According to GGA-PBE, the ordered Ga0.8Al0.2P (100) surface (space group Imm2) (7.8 Å film) has an IP of 5.5 eV.

At the HSE level, Al2As3Ga (space group Imm2) shows a calculated band-gap energy of 2.1 eV.

At the PET-MAD-S 1.6 (machine-learned potential) level, C3Nb2V (space group Immm) shows a bulk modulus B of 253 GPa.

According to PBE+D3(BJ), a free-standing 2D crystal of Sb2SeTe2 (space group R3m) (1 layer) (remark: doubtful) has an IP of 5.4 eV.

According to EAM (force field), the CoCu3 (110) surface (space group Fm-3m) (6.1 Å film) has a surface formation energy of 1.6 J/m^2.

According to GGA-PBE, the (001) surface of pyrite FeS2 (space group Pa-3) (10.7 Å film) (remark: doubtful) has a CBM depth below vacuum of 3.9 eV.

According to PBE+D3(BJ), a neutral Cl interstitial in Zn2NCl (space group P3m1) (under +2% of biaxial strain in the (0001) plane (on the ordered crystal's own axes), 36-atom cell) has a total spin magnetic moment of the cell of 1 Bohr magnetons.

According to WC, the (010) surface of monoclinic HfO2 (space group P21/c) (10.3 Å film) has a calculated band-gap energy of 1.9 eV. Experimentally, bulk HfO2 (monoclinic, P21/c) has a band gap of 6.0 eV (approximate).

According to revPBE, the (11-20) surface of B2PSb (space group P3m1) (5.2 Å film) has a workfunction of 5.3 eV.

At the HSE06@PBE level, Si_P[0] (site 3 of 3) in a sheet of silicon phosphide (36-atom cell) (remark: doubtful) shows a CBM depth below vacuum of 4.7 eV.

At the PBE+D3(BJ) level, AlAs3Ga2In3P3 (space group P31m) shows a ΔE_f of -0.2 eV atom⁻¹.

According to GGA-PBE, the AgAsFe (001) surface (space group P4/nmm) (18.3 Å film) (remark: doubtful) has a workfunction of 3.5 eV.

According to PBE+D3(BJ), a neutral Se vacancy (site 3 of 3) in InGa3Se3S (space group P3m1) (32-atom cell) has a mean outward displacement of first-shell atoms from the defect site of -0.195 angstrom and a maximum atomic displacement in the host lattice of 0.198 angstrom.

At the GGA-PBE level, the OPTa (010) surface (space group P2_1/c) (5.7 Å film) shows a calculated lowest direct bandgap of 0.286 eV.

According to r²SCAN, Ge6Hf4Ni7 (space group Im-3m) has a DOS within ~0.4 eV of E_F of 0.723 states/eV per atom.

According to GGA-PBE, Sb_Si in ordered Ge0.5Si0.5O2 (space group Cmmm) (1 in 4) has a cell parameter a of 6.347 angstrom, a lattice parameter b of 6.327 angstrom, a c of 2.883 angstrom, an average bond length at the dopant site (6 nearest neighbors) of 2.051 angstrom and a relative change in volume per atom of 8.828 %.

According to r²SCAN, a sheet of MoSeTe (space group Pmn21) (1 layer) (remark: doubtful) has an IP of 5.1 eV.

At the GGA-PBE level, the (010) surface of Ta3CN2 (space group Amm2) (4.6 Å film) shows a surface formation energy of 3.1 J/m^2.

At the PET-OMat-S (machine-learned potential) level, the (110) surface of stishovite (silica) (5.9 Å film) shows a surface formation energy of 0.8 J/m^2. In experiments on SiO2 (amorphous), the mean surface energy is 0.259 J/m² (296 K, surface enthalpy, dried precipitated silica gel, heat of solution calorimetry).

According to GGA-PBEsol, the ordered In0.5Al0.5Bi (010) surface (space group Amm2) (6.0 Å film) (remark: doubtful) has a DOS within ~0.2 eV of E_F of 0.459 states/eV per atom.

At the r²SCAN+D3(BJ) level, Ta substituting for W in NbWSSe3 (space group P3m1) (1 in 4) shows a substitution energy E_sub of -0.9 eV.

According to GGA-PBEsol, the Ru3Ta2Ti (101) surface (space group P4/mmm) (5.8 Å film) has a workfunction of 4.2 eV.

According to revPBE, CP2Ta3 (space group R32) (remark: doubtful) has a DOS within ~0.4 eV of E_F of 0.551 states/eV per atom.

According to GGA-PBE, the (0001) surface of corundum-type Ti2O3 (space group R-3c) (9.3 Å film) (remark: doubtful: it includes the strain energy of another functional's geometry) has a surface formation energy of 1.6 J/m^2.

At the rev-vdW-DF2 level, the Al2CuIr (110) surface (space group Cmme) (8.7 Å film) shows a DOS within ~0.2 eV of E_F of 0.388 states/eV per atom.

At the LDA+SOC level, Cs2PbSnBr3Cl3 (space group Cmmm) (remark: doubtful: the gap is so narrow that the bands may be crossed or inverted) shows a calculated band-gap energy of 0.1 eV.

At the GGA-PBEsol level, the Hf3Sb (0001) surface (space group P6_3/mmc) (7.7 Å film) shows a DOS within ~0.2 eV of E_F of 1.093 states/eV per atom.

According to r²SCAN, Li_i[0] in AlCuO6Ti2 (space group R3) (40-atom cell, from the pure elements) has an E_form of 0.1 eV.

According to MACE-MPA-0 (machine-learned potential), ScCu2InO4 (space group C2/m) has a ΔE_f of -1.9 eV atom⁻¹.

According to GGA-PBE, a sheet of Al4InGaSe6 has an average nearest-neighbor distance of 2.473 angstrom, a thickness d from the bottommost to the topmost atom of 4.970 angstrom, a cell parameter a of 6.638 angstrom, a mean nearest-neighbour (NN) distance of indium for a coordination number of 4 of 2.685 angstrom and a mean nearest-neighbour (NN) distance of aluminum for a coordination number of 4 of 2.494 angstrom.

At the GGA-PBE level, As2Ga3In3P3Sb (space group Pm) shows a ΔE_mix vs. Pm In3Ga3As5Sb and Pm In3Ga3P5Sb of 4.398 meV/atom.

According to GGA-PBEsol, the Ca2IN (11-20) surface (space group R-3m) (7.5 Å film) has a CBM depth below vacuum of 2.1 eV.